First-principles data

We ran r²SCAN + Landauer transport on substitutional Co on Si sites at the (011) twin boundary in C54 TiSi₂ (3.53 solute atoms per nm², with a the shortest axis and c the longest) (remark: this method missed its lab check on pure metals' clean boundaries; what a magnetic solute adds depends strongly on the functional; the functionals differ on the solute's moment; may not be converged) and found that its excess specific resistance relative to the clean boundary is 0.917 fΩ m², its area-normalized resistance is 1.74 fΩ m², its R̄ is 51.6 % and its area-normalised Landauer conductance, G/A is 0.2960 ×10¹⁵ S/m².

When the reaction Ru(tmm)(CO)3 → Ru(tmm)(CO)2* + CO (Ru(tmm)(CO)3 = tricarbonyl(trimethylenemethane)ruthenium) at a full inhibitor layer of pyridine (bound by pyridine + H* → C5H6N*; 1.4 per nm²) on amorphous TiO₂ surface bearing 4.1 OH groups per nm² (1.46 nm² cell) is calculated with r²SCAN+rVV10 (remark: an unconfirmed saddle; one patch of a glass that a learned potential made; the reference layer relaxed to a lower form), the QTAIM charge of the reacting O atom at the transition state is -1.18 e, the QTAIM charge of the reacting Ru atom at the transition state is 0.89 e and the QTAIM charge of the reacting C atom at the transition state is 1.17 e.